According to PBEsol, antisite disorder in Al₂Ti (Cmmm) (S = -0.01, where S = 1 is full order and S = 0 a random alloy, magnetic moments started ferromagnetic) (remark: relaxed without spin) has a d_min(Ti–Ti) of 2.66 angstrom, a closest Ti···Al contact of 2.67 angstrom and a d_min(Al–Al) of 2.68 angstrom.